Calculated properties

* WMn2Si (P4/mmm), Al atom occupying a Si lattice site (Al_Si), sublattice concentration 1/8: SCAN+rVV10 (remark: doubtful) net μ_spin per cell 0.964 Bohr magnetons
* tantalum (Ta) (Pm-3n): SG4 DOS within ~0.4 eV of E_F 1.053 states/eV per atom
* Sc2RuCo (P4/mmm), (110) surface, 4.4 Å film: PET-OMat-S (machine-learned potential) surface energy σ 1.58 J m⁻²
* Co3IrAl4 (Pmmm): PET-OMat-S (machine-learned potential) polycrystalline shear modulus in the Voigt-Reuss-Hill approximation 100.6 GPa, E_VRH 255.6 GPa, Voigt-Reuss-Hill Poisson ratio ν_VRH 0.270, speed of sound (longitudinal, polycrystalline) 6.281 km/s, transverse wave speed c_T in a polycrystalline solid 3.524 km/s, Θ_D (elastic) 506.9 K